## intermediate in the aqueous cleavage of the Si-O bond of Si(CH3)2(OH)-OSiH3 (a cluster model of a low-k organosilicate) by F⁻, 3 further explicit waters, etchant at 1 mol/L, associative path; at this point: adduct
B3LYP-D4/C-PCM results
Si-O distance (bond to the leaving group): 1.847 Å
Si-F distance (new bond): 1.811 Å
angle between the new bond and the bond to the leaving group: 171 degrees

## the first transition state in the aqueous cleavage of the Si-O bond of Si(OH)3-OSiF3 (a cluster model of SiO2) by F⁻, 3 further explicit waters, etchant at 1 mol/L, associative path; at this point: Si-F forms
B3LYP-D4/C-PCM results
Si-O distance (bond to the leaving group): 1.685 Å
magnitude of the imaginary frequency: 140 cm-1
Si-F distance (forming bond): 2.356 Å
angle between the forming bond and the bond to the leaving group: 174 degrees

## transition state in the aqueous cleavage of the Si-O bond of Si(CH3)2(OH)-OSi(OH)3 (a cluster model of a low-k organosilicate) by HF2⁻, 3 further explicit waters, etchant at 1 mol/L, direct path with no adduct; at this point: Si-F forms, Si-O breaks and H transfer
B3LYP-D4/C-PCM results
Si-O distance (bond to the leaving group): 1.753 Å
magnitude of the imaginary frequency: 155 cm-1
Si-F distance (forming bond): 2.373 Å
angle between the forming bond and the bond to the leaving group: 169 degrees

## the second transition state in the aqueous cleavage of the Si-O bond of SiF3-OSiH3 (a cluster model of SiO2) by HF, 3 further explicit waters, etchant at 1 mol/L, associative path; at this point: Si-O forms and H transfer
B3LYP-D4/C-PCM results
Si-O distance (bond to the leaving group): 1.703 Å
magnitude of the imaginary frequency: 61 cm-1
Si-O distance (forming bond): 2.931 Å
angle between the forming bond and the bond to the leaving group: 75 degrees

## first transition state in the aqueous cleavage of the Si-O bond of SiF3-OB(OH)2 (a cluster model of borosilicate glass) by water, 3 further explicit waters, in pure water, associative path; at this point: Si-O forms
B3LYP-D4/C-PCM results
Si-O distance (bond to the leaving group): 1.591 Å
magnitude of the imaginary frequency: 79 cm-1
Si-O distance (forming bond): 2.483 Å
angle between the forming bond and the bond to the leaving group: 82 degrees

## second intermediate in the aqueous cleavage of the Si-O bond of SiF3-OPO(OH)2 (a cluster model of phosphosilicate glass) by HF with H3O⁺, 3 further explicit waters, etchant at 1 mol/L, its parts already together, associative path; at this point: adduct
B3LYP-D4/C-PCM results
Si-O distance (bond to the leaving group): 1.792 Å

## transition state of the gas-phase reaction Al(CH3CH(CH3)O)(CH3)2 + Si(OH)3(Si(OH)3) → Al(Si(OH)3)(CH3)2 + Si(OH)3(OCH(CH3)2), singlet path, step 1 of 2; second reactant: a molecular model of an oxygen vacancy, which is an Si-Si bond; surface modeled: silica
ωB97X-D3(BJ) results
remark: another of the model's groups binds in the highest saddle, which may lie too low
Si-O distance (bond that the reaction forms): 1.72 Å
Si-O Mayer bond order (bond that the reaction forms): 0.85

## the first transition state in the aqueous cleavage of the Si-O bond of Si(OH)2F-OSiH3 (a cluster model of SiO2) by OH⁻, 1 further explicit water, etchant at 1 mol/L, associative path; at this point: Si-O forms and H transfer
B3LYP-D4/C-PCM results
Si-O distance (bond to the leaving group): 1.635 Å
magnitude of the imaginary frequency: 189 cm-1
Si-O distance (forming bond): 2.441 Å
angle between the forming bond and the bond to the leaving group: 86 degrees

## second intermediate in the aqueous cleavage of the Si-O bond of SiF3-OSiH3 (a cluster model of SiO2) by acid hydrolysis with H3O⁺, 3 further explicit waters, etchant at 1 mol/L, associative path; at this point: adduct
B3LYP-D4/C-PCM results
Si-O distance (bond to the leaving group): 1.685 Å

## first intermediate in the aqueous cleavage of the Si-O bond of Si(OH)3-OH by H2SO4, 3 further explicit waters, etchant at 1 mol/L, its parts already together, associative path; at this point: adduct
B3LYP-D4/C-PCM results
Si-O distance (bond to the leaving group): 1.653 Å

## first intermediate in the aqueous cleavage of the Si-O bond of Si(CH3)(OH)2-OSiH3 (a cluster model of a low-k organosilicate) by HF with acetic acid, 3 further explicit waters, etchant at 1 mol/L, its parts already together, associative path; at this point: adduct
B3LYP-D4/C-PCM results
Si-O distance (bond to the leaving group): 1.753 Å
Si-F distance (new bond): 1.883 Å
angle between the new bond and the bond to the leaving group: 175 degrees

## the intermediate in the aqueous cleavage of the Si-O bond of Si(OSiH3)2(SiH3)-OSiH3 (a cluster model of silicon's native oxide) by water, 3 further explicit waters, in pure water, associative path; at this point: adduct
B3LYP-D4/C-PCM results
Si-O distance (bond to the leaving group): 1.870 Å

## third transition state in the aqueous cleavage of the Si-O bond of SiF2-O in the ring SiF2O(SiH2O) (a cluster model of strained SiO2) by water, 3 further explicit waters, in pure water, associative path; at this point: Si-O breaks and H transfer
B3LYP-D4/C-PCM results
Si-O distance (bond to the leaving group): 1.976 Å
magnitude of the imaginary frequency: 308 cm-1

## second transition state in the aqueous cleavage of the Si-O bond of Si(OSiH3)3-OH (a cluster model of SiO2) by acid hydrolysis with H3O⁺, 3 further explicit waters, etchant at 1 mol/L, associative path; at this point: Si-O breaks
B3LYP-D4/C-PCM results
Si-O distance (bond to the leaving group): 2.254 Å
magnitude of the imaginary frequency: 118 cm-1

## second transition state in the aqueous cleavage of the Si-O bond of Si(OH)3-OGe(OH)3 (a cluster model of SiGe's oxide) by OH⁻, 3 further explicit waters, etchant at 1 mol/L, associative path; at this point: Si-O breaks
B3LYP-D4/C-PCM results
Si-O distance (bond to the leaving group): 2.249 Å
magnitude of the imaginary frequency: 169 cm-1

## the intermediate in the aqueous cleavage of the Si-O bond of Si(OH)3-OSi(OH)3 (a cluster model of SiO2) by water, 3 further explicit waters, in pure water, associative path; at this point: adduct
B3LYP-D4/C-PCM results
Si-O distance (bond to the leaving group): 1.685 Å

## first transition state of Si-O bond breaking in the aqueous etching of SiO2 by HF (modeled with the Si(OSiH3)(OH)2-OSiH3 cluster), 1 further explicit water, etchant at 1 mol/L, associative path; at this point: Si-F forms and 2 H transfers
B3LYP-D4/C-PCM results
Si-O distance (bond to the leaving group): 1.691 Å
magnitude of the imaginary frequency: 215 cm-1
Si-F distance (forming bond): 2.052 Å
angle between the forming bond and the bond to the leaving group: 179 degrees

## first transition state of Si-O bond breaking in the aqueous etching of SiO2 by HF (modeled with the Si(OH)3-OSiH3 cluster), 4 further explicit waters, etchant at 1 mol/L, associative path; at this point: Si-F forms
B3LYP-D4/C-PCM results
Si-O distance (bond to the leaving group): 1.648 Å
magnitude of the imaginary frequency: 158 cm-1
Si-F distance (forming bond): 2.269 Å
angle between the forming bond and the bond to the leaving group: 178 degrees

## second transition state in the aqueous cleavage of the Si-O bond of Si(OH)3-OH by HF, 1 further explicit water, etchant at 1 mol/L, associative path; at this point: Si-O breaks
B3LYP-D4/C-PCM results
Si-O distance (bond to the leaving group): 2.221 Å
magnitude of the imaginary frequency: 117 cm-1

## second intermediate in the aqueous cleavage of the Si-O bond of SiF3-OSiH3 (a cluster model of SiO2) by water (helped by H2SO4), 3 further explicit waters, etchant at 1 mol/L, its parts already together, associative path; at this point: adduct
B3LYP-D4/C-PCM results
Si-O distance (bond to the leaving group): 1.683 Å

## gaseous Si(OMe)2(OiPr), name: isopropoxodimethoxosilicon
ωB97X-D3(BJ) results
Si-O distance (center to ligand): 1.642 Å
smallest O-Si-O angle: 108 degrees
largest O-Si-O angle: 109 degrees

## second intermediate in the aqueous cleavage of the Si-O bond of Si(NH2)2(OH)-OSiH3 (a cluster model of silicon oxynitride) by water, 3 further explicit waters, in pure water, associative path; at this point: adduct
B3LYP-D4/C-PCM results
Si-O distance (bond to the leaving group): 1.658 Å